Computed values

We ran r2SCAN+U on trigonal BaLa5Cr5TiO18 in No. 143 and found that its shortest Ti–O distance is 1.92 angstrom, its shortest Cr–O distance is 1.97 angstrom, its shortest La–O distance is 2.43 angstrom and its shortest Ba–O distance is 2.65 angstrom.
We ran r2SCAN+rVV10 on monoclinic strontium indium oxide Sr3InO in No. 12 and found that its shortest Sr–O distance is 2.37 angstrom and its shortest Sr–In distance is 3.45 angstrom.